Simulation summary

compound	space group	system	method	remark	result	lab value
Li2MnCl4	I-42m	spins up-up-down	r²SCAN	-	magnetic moment per atom 0.24 μB per atom	-
ZrVCu2Sn4	P4mm	-	r²SCAN	without LO-TO splitting	highest phonon wavenumber at q = 0 (without LO–TO splitting) 210 cm⁻¹	-
ZrAs2O6F2	P-3m1	-2.4% uniaxial strain along [0001]	rev-vdW-DF2	-	strain energy 0.699 meV/atom; uniaxial tensile stress (negative in compression) -0.212 GPa	-
HfAg3	P4/nmm	-	r²SCAN	-	near-Fermi-level density of states (DOS, window half-width ≈ 0.2 eV) 0.388 states/eV per atom	-
mercury(II) sulfide	R3m	-	PET-OMat-S (machine-learned potential)	-	B0 49 GPa	HgS (phase not stated): bulk modulus 68.6 GPa
In2WO6	I-42m	-	r²SCAN	-	harmonic average of the effective mass of holes over crystal directions 1.539 m_e; isotropic shear modulus μ (Hill approximation) 50.04 GPa; VRH Young's modulus 135.4 GPa; elastic stiffness c11 190.7 GPa; elastic stiffness c12 148.5 GPa	-
α-silver gallate	-	+1.5% biaxial strain in the (0001) plane	r²SCAN	-	harmonic average of the effective mass of holes over crystal directions 0.866 m_e; strain energy 5.078 meV/atom; avg. in-plane stress (+ = tension) 4.612 GPa	-
Ba2SnTiO6	Fm-3m	-1.5% uniaxial strain along [110]	G0W0+BSE	-	ground-state direct-exciton binding energy 0.735 eV; RI at 589 nm (incl. excitons) 2.288	-